Computed values

monoclinic ZrO2, Sr substituting for Zr / PBE0 (remark: the host may rearrange around Sr_Zr(0)) / metastable (+1/0) level relative to the valence band maximum: 0.54 eV / metastable acceptor ionization energy (0/-1): 1.90 eV
GdGa0.625Ti0.375O3 (#62), random substitutional alloy / r²SCAN+U / ΔE_f: -3.2 eV atom⁻¹